RhSrKH₆ (No. 216), +2% biaxial strain in the (110) plane by DFT-r2SCAN -> mass density 3.298 g cm⁻³, average nearest-neighbor distance 1.897 angstrom, shortest K–neighbor distance in the first coordination shell 2.720 angstrom, maximum first-shell bond length around potassium 2.802 angstrom, perpendicular strain ε⊥ along the (110) normal -1.300 %
TiHfPb₂Se₆ (No. 2) by DFT-r2SCAN -> mass density 6.737 g cm⁻³, average nearest-neighbor distance 2.662 angstrom, lattice parameter a 6.351 angstrom, b-axis length 6.926 angstrom, lattice parameter c 7.139 angstrom, average nearest-neighbor distance around Hf (CN = 6) 2.658 angstrom